Simulation summary

YZrN<sub>2</sub> (space group P4/mmm, tetragonal), (110)-oriented surface, slab thickness = 4.7 Å; TM; electron work function: 2.54 eV
HfTaNb (space group P3m1, trigonal), (11-20)-oriented surface, slab thickness = 7.0 Å; r²SCAN+SOC; electron work function: 4.66 eV
half-Heusler MgPdSb (space group F-43m), (110) surface, 6.6 Å film; LDA; electron work function: 4.57 eV
V<sub>3</sub>Al (space group Cmmm, orthorhombic), (010)-oriented surface, slab thickness = 6.4 Å; HSE06; electron work function: 4.78 eV
Co<sub>3</sub>Si (space group Cmcm, orthorhombic), (010)-oriented surface, slab thickness = 3.7 Å; BEEF-vdW; electron work function: 4.92 eV
Y<sub>3</sub>Te<sub>2</sub>S<sub>2</sub> (space group C2/m, monoclinic), (001)-oriented surface, slab thickness = 14.4 Å; HSEsol; electron work function: 4.10 eV
SnMoSe<sub>4</sub>, substitutional Te on the Se site (TeSe) (next to 2 Mo and 1 Sn) in a sheet, substitution level 1/24; HSE06 (remark: doubtful); electron work function: 5.52 eV
Ir2PdSn4 (space group R-3m), (10-11) surface, 7.2 Å film; r²SCAN+D3(BJ)-ATM; electron work function: 4.44 eV
Ca4Pd2N (space group I4/mmm), (100) surface, 11.7 Å film; r²SCAN; electron work function: 2.68 eV
MgYNi<sub>2</sub>Ga<sub>2</sub> (space group P-3m1, trigonal), (10-10)-oriented surface, slab thickness = 7.2 Å; PBEsol; electron work function: 4.03 eV
LaPdZnGa2 (space group I-4m2), (100) surface, 8.7 Å film; r²SCAN; electron work function: 3.65 eV
Sn<sub>3</sub>Ge<sub>5</sub>C<sub>2</sub> (space group Imm2, orthorhombic), (100)-oriented surface, slab thickness = 7.7 Å; r²SCAN+rVV10; electron work function: 4.56 eV